First-principles data

## Ag₄Li₃Mg (#229)
DFT (PBE) results
atomic volume: 16.8 Å³/atom